Calculated properties

Calculations on a lone Hf ad-atom directly on NiAl(110), with no layer in between with r²SCAN+rVV10 yield a distance to the nearest Ni atom (at the easiest hop's saddle) of 2.20 Å, a height above the clean surface's outermost atom (at the easiest hop's saddle) of 1.72 Å, a Bader charge (at the easiest hop's saddle) of 0.85 e and a magnitude of its Hirshfeld spin moment (at the easiest hop's saddle) of 0.69 μB.

With HSE06-D3(BJ)//r²SCAN+rVV10, we obtain for the ligand transfer F* + HBr → Br* + HF, which hands Br to a top Hf atom (originally bonded to 6 F) on HfF4(100) facet (1.52 nm² surface cell) (remark: r2SCAN+rVV10 missed its lab check on barriers; a lower path may exist) an activation barrier (from the adsorbed state) of 0.59 eV, a transition-state energy (relative to the separated reactants) of -0.01 eV and a reverse barrier (from the adsorbed products) of 0.26 eV.

With r²SCAN, we obtain for a free-standing 0.97 nm diameter [0001] nanowire of Pd2Al3 (P-3m1) (24 atoms per repeat, as Al14Pd10) (remark: this method missed its lab check on elements' work functions) a work function of 4.53 eV.

Calculations on vacancy-mediated cadmium diffusion in cubic titanium carbide (Fm-3m, no. 225) (substitutional on the C site, paired with a C vacancy, chemical potentials limited by the elemental phases or spontaneous vacancy formation, competing compounds neglected) with r²SCAN (remark: this method missed its lab check; diffusion in real samples may be far faster) yield an activation energy of diffusion with equilibrium vacancies (Ti-rich) of 3.07 eV and an activation energy of diffusion with equilibrium vacancies (C-rich) of 3.87 eV.